Computed values

When Na adatom on a free-standing GaS monolayer containing a single top-layer S vacancy is calculated with HSE06+rVV10 on r2SCAN+rVV10 geometries (remark: not checked against measurements), the out-of-plane diffusion barrier across the sheet from the top side, from the landing site is 3.10 eV and the energy barrier for penetration through the sheet from below, measured from the landing site is 3.23 eV.
We ran r2SCAN+rVV10 on 2V_S (adjacent, on opposite sides of the layer) in free-standing monolayer 1T-HfS<sub>2</sub> (remark: a further charge may be stable) and found that its stable defect charge q (E<sub>F</sub> = midgap) is 2 e.